Computed values

- amorphous SiO2 slab bearing 4.1 OH per square nanometer of surface, band of the Si-O stretch of O bonded to Hf and Si (mixed with the bend of OH bonded to Hf and Si; Si-O stretch of OH bonded to Si; the lower in wavenumber of 2 such; one mode per cell) at the reacting site before the step O-H* + (O)2HfCl2* → (O)3HfCl* + HCl (earlier: HfCl4 binds at O-H and loses Cl as HCl, then the grafted group loses Cl as HCl to another O-H), supercell cross-section 1.5 nm²: r2SCAN+rVV10 (remark: one small patch, and a learned potential made the glass) avg. bond length (stretching bonds) 1.604 Å, longitudinal Cartesian force constant between the bonded atoms 26.7 eV/Å², assigned motion's contribution to the vibrational band 31 %
- amorphous gallium zinc oxide with an atomic Ga:Zn ratio of 1:1, Ga atom (bonded to 4 O; 3.78 Å from the defect) at an O vacancy (charge 0; the missing O was bonded to 1 Ga and 3 Zn; nearest metals Zn at 1.5 Å, Zn at 1.6 Å, Zn at 1.9 Å, Ga at 1.9 Å and Zn at 3.7 Å): HSE06 on r2SCAN geometries (remark: such values missed their lab check; a learned potential made the glass) ⁷¹Ga quadrupolar coupling constant C_Q -13.0 MHz
- clean Cu(100), C atom (bonded to H and 2 C, and to Cu of the surface) of intact adsorbed acetylacetone (enol), surface coverage 0.99 nm⁻²: PBEsol ΔSCF on r2SCAN+rVV10 geometries (remark: its lab check passed, but had no case like this) C 1s binding energy (referenced to the Fermi level, calibrated to one measured line) 284.24 eV
- the gas-phase protolysis Ti(NH2)Br3 + NH3 → Ti(NH2)2Br2 + HBr: PBE0-D3(BJ)//ωB97X-D3(BJ) (remark: the same calculation in ωB97M-V missed its lab check on activation energies; the saddle lies below the separated products) activation enthalpy at 298 K relative to the separated reactants on the singlet surface 41.5 kJ mol⁻¹
- theta-Al2O3, N_O-v_Al complex, charge -1, spin 1/2, on the Al site with 4 O at a mean 1.77 Å and the O site with 3 Al at a mean 1.79 Å, about C1 symmetry, nucleus: Al with 5 O at 1.79 to 2.06 Å, part of the defect, 4.82 Å from the atom with the most spin: HSE06 (remark: this charge is never the stable one; the isotropic part lacks core polarization) isotropic component of the aluminum-27 hyperfine interaction 0.06 MHz, ²⁷Al dipolar hyperfine coupling b (A∥ = a_iso + 2b) 0.15 MHz
- Ge_3≡Ge• + OH near the HfO2/Ge(001) interface, 0.4 Å deep in Ge, interface 1, top HfO2/Ge(001) interface: HISS (remark: one site in one model; the site was built around H, so may be tight; a lower structure may be missing; the passivant also bonds to other atoms; includes a wider rearrangement of the stack; not checked against measurements) OH-radical binding energy (bound if >0), q = 0 before and after binding 3.40 eV, binding energy of OH (positive for bound) referenced to the free OH radical, EF at the valence-band maximum of Ge 3.40 eV, Eb relative to an isolated OH radical (positive if bound), EF at midgap of Ge 3.29 eV, E_bind (gas-phase OH radical reference, >0 = bound), EF = E_CBM of Ge 2.82 eV
- amorphous In-Zn oxide (In:Zn = 2:1), O atom (bonded to 4 In and 1 Zn at 2.08 to 2.43 Å), defect-free, quenched sample 4: LAK on r2SCAN geometries (remark: such values missed their lab check; a learned potential made the glass; the sign means little, as η is near 1) ¹⁷O quadrupolar coupling constant C_Q 1.71 MHz
- zinc-blende CdTe (space group F-43m), In on Cd's site, in the growth that favours it most, with chemical potentials relative to the elements of 0 eV for In and -0.16 eV for Cd: r2SCAN+rVV10 with HSE06 band edges (remark: not checked against measurements) charge-state +1 formation energy (EF at the VB maximum) -0.83 eV, charge-state -1 formation energy (EF at the VB maximum) 2.63 eV, formation energy ΔEf with the Fermi level at the center of the bandgap -0.05 eV
- short-circuited Cr(110)/Pca2_1-HfO2(001)/Cr(110) heterostructure, 8 cation layers thick, bcc Cr strained to match the film, single domain with abrupt interfaces, polarization relative to cubic fluorite: LDA on r2SCAN+rVV10 geometries (remark: the same calculation in HSE06 missed its lab check; the electrode is strained by up to 5.4%; sensitive to spin) electron barrier Φe at the interface with negative bound polarization charge 1.33 eV, electron injection barrier at the electrode to which the polarization points 1.49 eV, Schottky barrier for holes ΦBp (P away from the contact) 2.97 eV, hole Schottky barrier height with polarization pointing toward the interface 2.81 eV
- gaseous SrI2, name: strontium diiodide: binary-encounter-Bethe (BEB) theory on G0W0 levels//ωB97X-D3(BJ) (remark: this method missed its lab check) maximum total electron-impact ionization cross section 16.4 Å²
- amorphous indium zinc oxide with an atomic In:Zn ratio of 5:1, In atom (bonded to 5 O and 1 H; to 5 O without the defect; 1.99 Å from the defect) at interstitial H (charge -1; as H on metal; nearest metals In at 1.9 Å, In at 2.0 Å, Zn at 2.7 Å, In at 3.2 Å and In at 3.4 Å): r2SCAN (remark: such values missed their lab check, which had only other elements; a learned potential made the glass; usually not the lowest form at this charge) quadrupole coupling constant C_Q of ¹¹⁵In 180 MHz, quadrupolar asymmetry parameter ηQ 0.83
- perovskite (BaTiO3)_8 containing 2 Ba-site Y and 2 Ti-site Al, Cm (No. 8), one SQS, σij = 0: r2SCAN+rVV10 (remark: not checked against measurements) proportion of the valence band edge derived from oxygen states 0.98, normalized projection of the CBM onto Ti atoms 0.89, normalized projection of the CBM onto O atoms 0.07
- reaction Si(CH3)3(N(C(CH3)(NCH(CH3)2))(CH(CH3)2))* → Si(CH3)2(N(C(CH3)(NCH(CH3)2))(CH(CH3)2))* + CH3* on Co(0001): r2SCAN+rVV10//rev-vdW-DF2 (remark: the same calculation in rev-vdW-DF2 missed its lab check; its magnetic state may differ from rev-vdW-DF2's) intrinsic activation energy of the surface step, from the adsorbed reactant 1.17 eV, transition-state level on the energy profile, with the gas-phase reactant as zero 0.00 eV
- gaseous Te(NEtMe)2, name: bis(ethylmethylamido)tellurium: ωB97M-V//ωB97X-D3(BJ) (remark: not checked against measurements; the ion is at best metastable) adiabatic ionisation energy 7.00 eV
- Ag-doped tetragonal (P42/nmc) ZrO2 with Ag on 6.25% of cation sites and compensating vacancies on 4.69% of O sites, σ = 0, single SQS configuration, Zr30Ag2O61: r2SCAN (remark: not checked against measurements; the tetragonal cell has distorted in this method) min(apc, bpc, cpc) 5.124 Å
- hexagonal Al3Ir (space group P6_3/mmc), self-supporting film (orientation (11-20), thickness 0.64 nm), 3-layer slab: RPBE on rescaled r2SCAN geometries (remark: this method missed its lab check on elements' work functions) work function 4.49 eV
- monoclinic ZrO2 (space group P21/c), La on Zr's site next to N on O's site, charge -1, spin 1/2, on the O site with 4 Zr at a mean 2.21 Å, about C1 symmetry, nucleus: Zr with 6 O at 2.06 to 2.26 Å and 1 N at 2.28 Å, 2.28 Å from the atom with the most spin: HSE06 (remark: this charge is never the stable one; the isotropic part is numerically unsure by about 3 MHz; the isotropic part lacks core polarization) smallest-magnitude principal value of the ⁹¹Zr hyperfine tensor 9.29 MHz, intermediate-magnitude principal value of the ⁹¹Zr hyperfine tensor 9.92 MHz, ⁹¹Zr hyperfine interaction tensor eigenvalue of greatest magnitude 11.9 MHz
- amorphous gallium zinc oxide with an atomic Ga:Zn ratio of 5:1, O atom (neighbours Ga at 1.80 Å (which has 4 O), Ga at 1.82 Å (5 O), Zn at 2.09 Å (5 O); 3.04 Å from the defect) at an O vacancy (charge +2; the missing O was bonded to 3 Ga; nearest metals Ga at 2.6 Å, Ga at 2.7 Å, Ga at 2.8 Å, Ga at 3.0 Å and Ga at 3.4 Å), 1 eV broadening, energies calibrated against the measured ZnO peak: LAK with a full core hole on r2SCAN geometries (remark: not checked against measurements; a learned potential made the glass) cross section at the 1st of 2 maxima in the O K-edge NEXAFS spectrum 0.98 Mb, maximum cross-section σ_max of O K-edge absorption peak 2 of 2 0.82 Mb
- Cl-substituted anatase TiO2 (I41/amd) ([Cl] = 4.6×10²⁰ cm⁻³, 0.781% of O sites), neutral dopants in periodic images, cell of undoped host at r2SCAN, Cs, no SOC: TASK on r2SCAN geometries (remark: not checked against measurements; another form is close in energy, and other methods may prefer it) EF − EC (rigid-band approximation, undoped host at the same electron concentration) 0.202 eV, DOS at the Fermi level in the rigid-band approximation (undoped host, same electron density) 3.8e+21 per eV per cm³
- amorphous indium gallium oxide with an atomic In:Ga ratio of 1:2, O atom (bonded to 3 In and 1 Ga; 3.47 Å from the defect) at interstitial H (charge +1; as a hydroxyl; nearest metals Ga at 2.3 Å, In at 2.7 Å, Ga at 3.1 Å, In at 3.3 Å and Ga at 3.3 Å): r2SCAN (remark: not checked against measurements; a learned potential made the glass; without the cell's charged background, about 0.2 eV higher per unit of positive charge; with the core hole its sign may differ) O 1s binding energy shift in the initial-state approximation, relative to the O mean in the pristine film 0.19 eV, initial-state O 1s core-level binding energy shift relative to the same atom in the defect-free structure 0.16 eV
- interstitial chlorine in amorphous indium zinc oxide (In:Zn = 1:3), charge -1, as a chloride ion, with Cl bonded to Zn at 2.43 Å, Zn at 2.71 Å, Zn at 2.72 Å, In at 2.79 Å: r2SCAN (remark: a learned potential made the glass) harmonic frequency of the defect's highest localized mode with the host clamped 247 cm^-1, Bader charge q_Bader of that Cl -0.70 e
- dissociation step *CC(O)CHC(O)O → *OC(O)CHCO + *C on the (100) facet of Rh: harmonic transition-state theory on optB88-vdW//rev-vdW-DF2 (remark: the same calculation in rev-vdW-DF2 missed its lab check on barriers) log₁₀ of the forward rate constant kf (s⁻¹) at 200 °C 3.8, log₁₀ of the forward rate constant kf (s⁻¹) at 300 °C 5.5, log₁₀ of the forward rate constant kf (s⁻¹) at 400 °C 6.7, log10 kb (s⁻¹ per site, unit coverages) at 300 °C -2.1
- Al(C2H5)F2* → Al(C2H5)F* + F* on the Al-terminated Ni2Al3(10-11) surface: harmonic transition-state theory on rev-vdW-DF2 (remark: this method missed its lab check on barriers) log₁₀ of the forward rate constant kf (s⁻¹) at 200 °C 7.9, log₁₀ of the forward rate constant kf (s⁻¹) at 300 °C 8.9, log₁₀ of the forward rate constant kf (s⁻¹) at 400 °C 9.5, log10 kb (s⁻¹ per site, unit coverages) at 300 °C 11.7, log10 of the reaction probability per gas-surface collision at 300 °C 0.0
- gaseous Si(OH)(OtBu), name: (tert-butoxo)(hydroxo)silicon: G0W0@ωB97X-D3(BJ)//ωB97X-D3(BJ) (remark: not checked against measurements) ionization energy of occupied level 14, counted from the highest, degenerate levels grouped 22.5 eV, ionization energy of occupied level 15, counted from the highest, degenerate levels grouped 25.2 eV, ionization energy of occupied level 16, counted from the highest, degenerate levels grouped 31.1 eV
- Se on Si's site near the interface of pseudomorphic Si0.75Ge0.25 on Si(001), 2.0 Å deep on the Si side of interface 1, 4 Si bonds at the site: HSE06 (remark: one site in one model; this method missed its lab check) isotropic 29Si hyperfine parameter at the most spin-polarized atom in charge state +1 -48.7 MHz
- amorphous Al2O3 on amorphous InGaZnO4, O atom (bonded to 2 Al at 1.75 to 1.76 Å and 1 Ga at 1.94 Å; 3.9 Å from the defect's centre; 1.2 Å into the amorphous Al2O3 from the interface) at an O vacancy with 2 N in place of 2 O beside it (charge +2; 0.8 Å into the amorphous InGaZnO4 from the interface) in a stack: r2SCAN ΔSCF on HSE06 geometries (remark: atoms' shifts narrowly missed their lab check; one small model of the interface; includes a wider rearrangement of the stack) ΔBE (O 1s, same atom, with defect minus without) 1.12 eV
- Cr-doped polar orthorhombic Hf0.5Zr0.5O2 (Pca2₁) with Cr on 12.5% of cation sites and charge-compensating vacancies on 3.12% of O sites, unstressed, a single quasi-random Hf14Zr14Cr4O62 supercell, uniform P reversal in which polar and spacer layers trade places: r2SCAN (remark: the same calculation in r2SCAN+rVV10 missed its lab check; real films switch at far lower fields) Ec (intrinsic, max. path slope, forward) 7.5 MV/cm, intrinsic Ec from the steepest slope of the path (backward) 5.6 MV/cm
- gaseous Y(NH2)2, name: diamidoyttrium: binary-encounter-Bethe (BEB) theory on G0W0 levels//ωB97X-D3(BJ) (remark: not checked against measurements) maximum total electron-impact ionization cross section 11.9 Å², electron energy at the ionization cross section maximum 63 eV
- loss of one H atom from adsorbed CH3CHC to the Si/Ti-terminated Ti5Si3(0001) surface, leaving CH2CHC* and H*: optB88-vdW//rev-vdW-DF2 (remark: not checked against measurements; the program warned about an electronic state) ΔE_rxn (species adsorbed separately) -0.97 eV
- N substituting for O near the a-HfO2/a-InGaZn4O7 interface, a-HfO2 side, 2.8 Å from interface 2, local coordination 3 Hf + 1 Zn: HSE06 (remark: one site in one model; one charge is only metastable; includes a wider rearrangement of the stack; not converged with the cell's size; this method missed its lab check; includes rebonding) energy of the vertical 0 → +1 charge transition level measured from the valence band edge of amorphous InGaZn4O7 0.17 eV, Franck-Condon relaxation energy in charge state +1 after the vertical transition from 0 2.31 eV, ΔQ = (Σ mi ΔR_i²)^½ between charge states +1 and 0 6.9 amu^½ Å
- gaseous GeMe3(NEt2), name: (diethylamino)trimethylgermane: binary-encounter-Bethe (BEB) theory on G0W0 levels//ωB97X-D3(BJ) (remark: this method missed its lab check) maximum total electron-impact ionization cross section 28.1 Å²
- amorphous indium gallium oxide with an atomic In:Ga ratio of 1:1, O atom (bonded to 2 In and 1 Ga; 3.08 Å from the defect) at an O vacancy holding one H (charge +1; as H on metal; the missing O was bonded to 3 In and 1 Ga; nearest metals In at 2.0 Å, In at 2.1 Å, Ga at 2.4 Å, In at 2.6 Å and In at 3.8 Å): HSE06 on r2SCAN geometries (remark: such values missed their lab check; a learned potential made the glass) ¹⁷O quadrupolar coupling constant C_Q 4.89 MHz